Computed values

1. gas-phase dissociative ionization e⁻ + hfac → CF3CCHC(O)CF3 + O⁺ + 2 e⁻, parent molecule: the neutral radical of the hexafluoroacetylacetonato ligand: ωB97M-V//ωB97X-D3(BJ) (remark: not checked against measurements) thermodynamic threshold (T = 0 K) 19.22 eV
2. gas-phase dissociative electron attachment e⁻ + RuCp(CO) → Ru(CO)⁻ + Cp: ωB97M-V//ωB97X-D3(BJ) (remark: not checked against measurements) thermodynamic threshold (T = 0 K) 2.65 eV
3. ionizing collision of an electron with a free OsS molecule yielding Os + S⁺ + 2e: PBE0-D3(BJ)//ωB97X-D3(BJ) (remark: not checked against measurements; includes a large, rough spin-orbit shift) thermodynamic threshold (T = 0 K) 14.58 eV
4. gas-phase dissociative ionization e⁻ + Mo(iPrCp)H → MoH⁺ + iPrCp + 2 e⁻: r2SCAN-D4//ωB97X-D3(BJ) (remark: not checked against measurements; a ground state's spin is unsure) thermodynamic threshold (T = 0 K) 10.67 eV
5. gas-phase dissociative ionization e⁻ + GaH3(thf) → GaH2(thf)⁺ + H + 2 e⁻, thf: tetrahydrofuran: r2SCAN-D4//ωB97X-D3(BJ) (remark: not checked against measurements) thermodynamic threshold (T = 0 K) 8.76 eV
6. gas-phase dissociative ionization e⁻ + AuMe3 → AuMe2 + CH3⁺ + 2 e⁻: CCSD(T)//ωB97X-D3(BJ) (remark: not checked against measurements) thermodynamic threshold (T = 0 K) 11.59 eV
7. H⁺ fragment ion production via e⁻ + NiPr → (CH3)2CN + H⁺ + 2e⁻ in the gas phase, parent molecule: isopropylnitrene: B2GP-PLYP-D3(BJ)//ωB97X-D3(BJ) (remark: not checked against measurements) thermodynamic threshold (T = 0 K) 14.69 eV
8. gas-phase ion-pair formation e⁻ + FeCpCl(CO)2 → FeCpCl(CO)⁻ + CO⁺ + e⁻: r2SCAN-D4//ωB97X-D3(BJ) (remark: not checked against measurements; the double hybrid and the other functionals disagree; a ground state's spin is unsure) thermodynamic threshold (T = 0 K) 13.61 eV
9. the gas-phase dissociative electron attachment e⁻ + PI → P⁻ + I: r2SCAN-D4//ωB97X-D3(BJ) (remark: not checked against measurements) thermodynamic threshold (T = 0 K) 1.57 eV
10. the gas-phase ion-pair formation e⁻ + AsOCl3 → AsCl3⁺ + O⁻ + e⁻: r2SCAN-D4//ωB97X-D3(BJ) (remark: not checked against measurements) thermodynamic threshold (T = 0 K) 11.79 eV
11. gas-phase dissociative ionization e⁻ + Hmmp → CH3OCH2C(CH3)OH⁺ + CH3 + 2 e⁻, parent molecule: 1-methoxy-2-methyl-2-propanol: B2GP-PLYP-D3(BJ)//ωB97X-D3(BJ) (remark: this method's mean absolute error is over its lab check's limit) thermodynamic threshold (T = 0 K) 9.43 eV
12. the gas-phase ion-pair formation e⁻ + GaF2(NH2) → GaF(NH2)⁺ + F⁻ + e⁻: r2SCAN-D4//ωB97X-D3(BJ) (remark: not checked against measurements) thermodynamic threshold (T = 0 K) 10.01 eV
13. Te(SiH3)⁺ + Cl + 2e⁻ channel in electron ionization of gaseous Te(SiH3)Cl: CCSD(T)//ωB97X-D3(BJ) (remark: not checked against measurements) thermodynamic threshold (T = 0 K) 10.97 eV
14. gas-phase dissociative attachment (e + GeH3(NiPr2) → NiPr2 + GeH3⁻): ωB97M-V//ωB97X-D3(BJ) (remark: not checked against measurements) thermodynamic threshold (T = 0 K) 1.28 eV
15. HfF3⁺ + H + 2e⁻ channel in electron ionization of gaseous HfHF3: CCSD(T)//ωB97X-D3(BJ) (remark: not checked against measurements) thermodynamic threshold (T = 0 K) 11.44 eV
16. gas-phase dissociative ionization e⁻ + SiMe2(OSiH3) → SiMe2 + SiH3O⁺ (rearranged) + 2 e⁻: CCSD(T)//ωB97X-D3(BJ) (remark: not checked against measurements) thermodynamic threshold (T = 0 K) 10.73 eV
17. the gas-phase ion-pair formation e⁻ + PtMe2(cod) → PtMe(cod)⁺ + CH3⁻ + e⁻, cod: 1,5-cyclooctadiene: ωB97M-V//ωB97X-D3(BJ) (remark: not checked against measurements) thermodynamic threshold (T = 0 K) 8.91 eV
18. dissociative electron attachment to gas-phase PbOCl yielding PbCl⁻ + O: r2SCAN-D4//ωB97X-D3(BJ) (remark: not checked against measurements) thermodynamic threshold (T = 0 K) 1.53 eV
19. the gas-phase ion-pair formation e⁻ + GaMe(nBu) → Ga(nBu)⁺ + CH3⁻ + e⁻: PBE0-D3(BJ)//ωB97X-D3(BJ) (remark: not checked against measurements) thermodynamic threshold (T = 0 K) 8.62 eV
20. gas-phase dissociative ionization e⁻ + MoCl(NMe2) → Mo(NMe2)⁺ + Cl + 2 e⁻: B2GP-PLYP-D3(BJ)//ωB97X-D3(BJ) (remark: not checked against measurements) thermodynamic threshold (T = 0 K) 10.80 eV
21. the gas-phase dissociative ionization e⁻ + AsHEt → AsH⁺ + C2H5 + 2 e⁻: B2GP-PLYP-D3(BJ)//ωB97X-D3(BJ) (remark: not checked against measurements) thermodynamic threshold (T = 0 K) 11.83 eV
22. gas-phase dissociative electron attachment e⁻ + C7F8 → C7F7⁻ (SMILES F[C](F)c1c(F)c(F)c(F)c(F)c1F) + F, parent molecule: octafluorotoluene: ωB97M-V//ωB97X-D3(BJ) (remark: not checked against measurements) thermodynamic threshold (T = 0 K) 3.39 eV
23. gas-phase ion-pair formation e⁻ + SnCl(OMe) → SnCl⁺ + OCH3⁻ + e⁻: r2SCAN-D4//ωB97X-D3(BJ) (remark: not checked against measurements) thermodynamic threshold (T = 0 K) 9.16 eV
24. the gas-phase dissociative ionization e⁻ + ZnMe(OiPr) → ZnMe + OiPr⁺ (rearranged) + 2 e⁻: ωB97M-V//ωB97X-D3(BJ) (remark: not checked against measurements; unsure, as CCSD(T) disagrees) thermodynamic threshold (T = 0 K) 9.36 eV